DFT results

alpha-PbO2-type GeO2 (Pbcn), Be substituting for Ge, 1 in 16 by PBEsol => substitution energy E_sub 2.7 eV
Sn3Ge3Si2 (Pm), Sb substituting for Sn (next to 1 Ge, 1 Si and 2 Sn), 1 in 12 by vdW-DF2 (remark: doubtful: it includes the strain energy of another functional's geometry) => substitution energy E_sub 0.0 eV
rhombohedral TiCo2Al2 (R3m), substitutional Mn impurity at the Co site (Mn_Co) (next to 6 Al and 6 Co), 1 out of 14 by r2SCAN (remark: doubtful: it includes the strain energy of another functional's geometry) => substitution energy E_sub -0.1 eV
monoclinic WB (C2/c), substitutional Se impurity at the B site (Se_B), 1 out of 14 by HSE06 => substitution energy E_sub 6.4 eV
β-InSe (P6_3/mmc), substitutional Au impurity at the Se site (Au_Se), 1 out of 16 by vdW-DF2 (remark: doubtful) => substitution energy E_sub 1.4 eV
CaIn6Sn (P4/mmm), Cd substituting for In (site 1 of 2), 1 in 24 by PBEsol => substitution energy E_sub 0.2 eV
rhombohedral SnGeBi2Te5 (R3m), substitutional Cl impurity at the Te site (Cl_Te) (next to 6 Bi), 1 out of 20 by PET-MAD-S 1.6 (machine-learned potential) (remark: doubtful: it includes the strain energy of another functional's geometry) => substitution energy E_sub -0.6 eV
cubic Y4O (Pm-3m), substitutional N impurity at the O site (N_O), 1 out of 8 by HSE06 (remark: doubtful: it includes the strain energy of another functional's geometry) => substitution energy E_sub 2.7 eV
Ga5AlAsSb5 (P3m1), In substituting for Ga (site 2 of 5), 1 in 15 by LDA (remark: doubtful: it includes the strain energy of another functional's geometry) => substitution energy E_sub 0.2 eV
orthorhombic ScNi2Ge3 (Fmmm), substitutional Co impurity at the Ni site (Co_Ni) (5-fold site), 1 out of 8 by HSE06 (remark: doubtful: it includes the strain energy of another functional's geometry) => substitution energy E_sub 0.8 eV
rhombohedral Mg2RhAl3 (R-3m), substitutional Co impurity at the Rh site (Co_Rh), 1 out of 4 by PBEsol => substitution energy E_sub 1.4 eV
cubic CsB3H3 (Fm-3m), substitutional Al impurity at the B site (Al_B), 1 out of 24 by PBEsol => substitution energy E_sub 2.0 eV
monoclinic Li2LaBiSe4 (P2/m), substitutional Sb impurity at the Se site (Sb_Se) (next to 2 Bi, 1 La and 3 Li), 1 out of 16 by BLYP (remark: doubtful: it includes the strain energy of another functional's geometry) => substitution energy E_sub 1.9 eV
Ge2S3Se (Cm), Te substituting for Se, 1 in 6 by vdW-DF3-opt2 (remark: doubtful: it includes the strain energy of another functional's geometry) => substitution energy E_sub 0.5 eV
tetragonal AgHg2TlS4 (I-42m), substitutional Cd impurity at the Hg site (Cd_Hg), 1 out of 8 by r2SCAN+rVV10 => substitution energy E_sub -1.1 eV
tetragonal Zr4Bi2Sb (I-42d), substitutional Cd impurity at the Sb site (Cd_Sb), 1 out of 4 by PBEsol => substitution energy E_sub 1.7 eV
cubic HfNi4Au (F-43m), substitutional Co impurity at the Ni site (Co_Ni), 1 out of 16 by r2SCAN => substitution energy E_sub 0.6 eV
tetragonal Mg4RhAg (P4/mmm), substitutional Zn impurity at the Ag site (Zn_Ag), 1 out of 4 by PBEsol (remark: doubtful) => substitution energy E_sub 0.4 eV
Mg4As3 (I-43d), Pb substituting for Mg, 1 in 16 by r2SCAN+rVV10 => substitution energy E_sub 1.4 eV
In7NP3As3 (Imm2), Ti substituting for In (site 7 of 7), 1 in 14 by PBEsol => substitution energy E_sub -0.1 eV
VCo6Ge (P4/mmm), In substituting for Ge, 1 in 4 by PBEsol => substitution energy E_sub 1.6 eV
InGeS3, substitutional Cd impurity at the In site (Cd_In) in a sheet, 1 out of 8 by PET-OMat-S (machine-learned potential) => substitution energy E_sub 0.5 eV
monoclinic ZrTi5C6 (C2/m), substitutional P impurity at the C site (P_C) (site 1 of 2), 1 out of 18 by WC (remark: doubtful: it includes the strain energy of another functional's geometry) => substitution energy E_sub 0.7 eV
SrH4O2Cl2 (C2/c), Br substituting for Cl, 1 in 8 by vdW-DF2 (remark: doubtful: it includes the strain energy of another functional's geometry) => substitution energy E_sub 0.5 eV